DFT results

r2SCAN predicts that an O atom (bonded to 3 In and 1 Ga; 3.08 Å from the defect) at an O vacancy (charge 0; the missing O was bonded to 1 In and 2 Ga; nearest metals Ga at 1.5 Å, In at 1.9 Å, Ga at 2.4 Å, Ga at 2.7 Å and Ga at 3.5 Å) in non-crystalline In-Ga oxide of metal composition In:Ga = 3:1 (remark: such values missed their lab check; a learned potential made the glass) has an electric quadrupole coupling constant C_Q of the O-17 nucleus of 2.68 MHz and a quadrupolar asymmetry parameter ηQ of 0.47.

LAK on r2SCAN geometries predicts that an O atom (bonded to 2 In and 1 Ga; 3.04 Å from the defect) at interstitial H (charge +1; as a hydroxyl; nearest metals Ga at 2.4 Å, Zn at 2.6 Å, Ga at 2.6 Å, In at 2.7 Å and In at 2.7 Å) in amorphous InGaZnO4 (cooled at 270 K/ps) (remark: such values missed their lab check; a learned potential made the glass) has an electric quadrupole coupling constant C_Q of the O-17 nucleus of 4.73 MHz.

HSE06 on r2SCAN geometries gives an O atom (bonded to 1 Ga and 2 Zn; 3.01 Å from the defect) at an O vacancy (charge +2; the missing O was bonded to 4 Zn; nearest metals Zn at 2.0 Å, Zn at 2.1 Å, Zn at 2.2 Å, Zn at 2.8 Å and Zn at 3.3 Å) in In-Ga-Zn oxide (amorphous, 1:1:4 metal atomic ratio) (remark: such values missed their lab check; a learned potential made the glass) an electric quadrupole coupling constant C_Q of the O-17 nucleus of 3.19 MHz.

HSE06 on r2SCAN geometries gives an O atom (bonded to 2 In and 1 Ga; 2.82 Å from the defect) at an O vacancy holding one H (charge +1; as H on metal; the missing O was bonded to 2 In and 1 Ga; nearest metals Ga at 1.9 Å, In at 2.0 Å, In at 2.1 Å, Ga at 3.4 Å and In at 3.6 Å) in non-crystalline In-Ga oxide of metal composition In:Ga = 2:1 (remark: such values missed their lab check; a learned potential made the glass) an electric quadrupole coupling constant C_Q of the O-17 nucleus of 3.26 MHz.

r2SCAN gives an O atom (bonded to 2 In and 1 Zn; 2.97 Å from the defect) at an O vacancy holding one H (charge +1; as H on metal; the missing O was bonded to 2 In and 2 Zn; nearest metals Zn at 1.8 Å, In at 2.1 Å, In at 2.3 Å, Zn at 2.5 Å and In at 3.1 Å) in In-Ga-Zn oxide (amorphous, 1:1:2 metal atomic ratio) (remark: such values missed their lab check; a learned potential made the glass) an electric quadrupole coupling constant C_Q of the O-17 nucleus of 3.61 MHz and a quadrupolar asymmetry parameter ηQ of 0.60.

HSE06 on r2SCAN geometries gives an O atom (bonded to 1 In and 3 Zn; 2.44 Å from the defect) at interstitial H (charge -1; as a hydroxyl; nearest metals Zn at 2.4 Å, Zn at 2.4 Å, Zn at 2.6 Å, Zn at 2.8 Å and Zn at 2.9 Å) in non-crystalline In-Zn oxide of metal composition In:Zn = 1:5 (remark: such values missed their lab check; a learned potential made the glass; it may ionize in a larger cell; metals trap two of the electrons, and in HSE06 such forms are almost never as stable as charge +1; includes a lasting rearrangement of the glass; the sign means little, as η is near 1) an electric quadrupole coupling constant C_Q of the O-17 nucleus of -2.55 MHz.

LAK on r2SCAN geometries predicts that an O atom (bonded to 2 In and 2 Zn at 1.90 to 2.57 Å) in amorphous In-Zn oxide (In:Zn = 1:3) (defect-free, quenched sample 3) (remark: such values missed their lab check; a learned potential made the glass) has an electric quadrupole coupling constant C_Q of the O-17 nucleus of 2.04 MHz.

HSE06 on r2SCAN geometries predicts that an O atom (bonded to 3 In; 2.90 Å from the defect) at an O vacancy (charge 0; the missing O was bonded to 2 In, 1 Ga and 1 Zn; nearest metals In at 1.4 Å, Ga at 1.7 Å, Zn at 2.5 Å, In at 2.5 Å and In at 3.7 Å) in In-Ga-Zn oxide (amorphous, 3:1:1 metal atomic ratio) (remark: such values missed their lab check; a learned potential made the glass) has an electric quadrupole coupling constant C_Q of the O-17 nucleus of 5.60 MHz.

LAK on r2SCAN geometries gives an O atom (bonded to 3 In at 2.05 to 2.13 Å) in In-Ga-Zn oxide (amorphous, 2:3:1 metal atomic ratio) (undefected host, quenched structure no. 2) (remark: such values missed their lab check; a learned potential made the glass) an electric quadrupole coupling constant C_Q of the O-17 nucleus of -3.87 MHz.

HSE06 on r2SCAN geometries gives an O atom (bonded to 2 Ga and 1 Zn at 1.82 to 2.00 Å) in amorphous In-Ga-Zn oxide (In:Ga:Zn = 1:3:2) (defect-free, quenched sample 3) (remark: such values missed their lab check; a learned potential made the glass) an electric quadrupole coupling constant C_Q of the O-17 nucleus of 5.07 MHz.

LAK on r2SCAN geometries predicts that an O atom (bonded to 1 In and 3 Ga; 3.99 Å from the defect) at interstitial H (charge +1; as a hydroxyl; nearest metals Ga at 2.4 Å, In at 2.7 Å, Ga at 2.8 Å, In at 2.9 Å and In at 3.1 Å) in non-crystalline In-Ga oxide of metal composition In:Ga = 1:1 (remark: such values missed their lab check; a learned potential made the glass; includes a lasting rearrangement of the glass) has an electric quadrupole coupling constant C_Q of the O-17 nucleus of -3.25 MHz.

HSE06 on r2SCAN geometries predicts that an O atom (bonded to 1 Ga and 3 Zn at 1.92 to 2.28 Å) in In-Ga-Zn oxide (amorphous, 1:3:6 metal atomic ratio) (undefected host, quenched structure no. 2) (remark: such values missed their lab check; a learned potential made the glass; the sign means little, as η is near 1) has an electric quadrupole coupling constant C_Q of the O-17 nucleus of 3.73 MHz.